DFT results

With DFT-HSE06, we obtain for an arsenic atom occupying a nitrogen lattice site in aluminum nitride (AlN) (charge +2, spin 1, about Cs symmetry, nucleus: Al with 3 N at 1.84 to 1.86 Å and 1 As at 2.31 Å, 2.31 Å from the atom with the most spin) (remark: the isotropic part lacks core polarization) a smallest-magnitude principal component of A(²⁷Al) of -8.16 MHz, a ²⁷Al principal hyperfine constant A_ii (middle in magnitude) of -11.9 MHz and a principal ²⁷Al hyperfine coupling of largest magnitude of -12.1 MHz.
Calculations on an interstitial iron atom in alpha-Al₂O₃ [R3̄c] (charge 0, spin 1, about S6 symmetry, nucleus: Al with 6 O at 1.87 to 2.05 Å and 1 Fe at 2.13 Å, 2.13 Å from the atom with the most spin, mean of 2 alike) with DFT-HSE06 (remark: the isotropic part lacks core polarization) yield a smallest-magnitude principal component of A(²⁷Al) of -62.4 MHz, a ²⁷Al principal hyperfine constant A_ii (middle in magnitude) of -63.3 MHz and a principal ²⁷Al hyperfine coupling of largest magnitude of -63.3 MHz.